Simulation summary

Al2In2N2PAs in Pmm2 (-1% biaxial strain in the (100) plane) was studied in PBEsol, where its lowest optical phonon at the zone centre (negative if imaginary) equals 86.28 cm⁻¹.

VSnSSe3 in Cm was studied in optB86b-vdW (remark: doubtful: it includes the strain energy of another functional's geometry), where its energy of formation equals -0.5 eV/atom.

HfWGaC in P-3m1 was studied in r2SCAN, where its density equals 12.61 g/cm³, its mean distance to the nearest neighbour equals 2.331 Å, its lattice constant a equals 3.188 Å, its lattice constant c equals 13.28 Å and its mean distance from the W site to its 3 nearest neighbours equals 2.142 Å.

NiGaF6 in R-3 was studied in PBEsol (remark: doubtful; without LO-TO splitting), where its top optical phonon equals 603 cm-1.

Within r2SCAN, Nb3AlC2N2 in P3m1 is found to have a volume of 13 Å³/atom.

Within PBEsol, Ca6AlGa3As8 in P1 (remark: doubtful) is found to have a mean electronic relative permittivity of 11.44 and a long-wavelength refractive index (mean over directions) of 3.382.

LiGaSeS in I212121 was studied in HISS+SOC, where its mean electron mass equals 0.30 m_e.

Within PET-OMat-S+D3(BJ) (machine-learned potential), Ag2GeTe2S in Cmc21 (at 2 GPa) is found to have a volume of 26 Å³/atom.

GaAl3P2Sb2 in P-4m2 (uniaxial [001] strain of +2%) was studied in PBEsol, where its lowest optical phonon at the zone centre (negative if imaginary) equals 50.37 cm⁻¹.

Within HSE06, Li3Hg2In3Te8 in P-4 is found to have a volume of 34 Å³/atom.

Within r2SCAN, Rb2BaSn2Te4 in C2/m is found to have a mean electron mass of 0.26 m_e.

Within LDA, SnGeSeTe in R3m (at 0.5 GPa) is found to have a volume of 25 Å³/atom.

WPd3 in Fmmm was studied in PET-OMat-S (machine-learned potential), where its volume equals 15 Å³/atom.

MgCdSi2As4 in I-4 was studied in PBEsol, where its mean electron mass equals 0.13 m_e.

quaternary Heusler VFeCoSi was studied in BLYP, where its density of states within about 0.2 eV of the Fermi level equals 0.534 states/eV per atom, its mean Fermi velocity equals 1.990 10⁵ m/s, its spin polarisation near the Fermi level equals 85.60 % and its largest spin moment on one atom equals 0.954 μB.

Within PBEsol, SrHSI in P63mc is found to have a mean electron mass of 0.61 m_e.